Calculated properties

| compound | symmetry | case | method | remark | computed E_g [eV] |
|---|---|---|---|---|---|
| Mn5Ta | P-62m | - | HSE06 hybrid DFT | - | 0.00 |
| RuCo2Ni | Cm | +4.5% biaxial strain in the (010) plane, other dimensions held | r2SCAN meta-GGA | - | 0.00 |
| ordered Sn₀.₅Si₂.₅N₄ | Pm, monoclinic | +2.25% shear strain between [010] and [001] | DD-RSH-CAM | doubtful: differences from other cells or methods may come from unequal k-meshes, smearings or other settings | 5.49 |
| Rh₄Ru | R3̄m, rhombohedral | - | r2SCAN meta-GGA | - | 0.00 |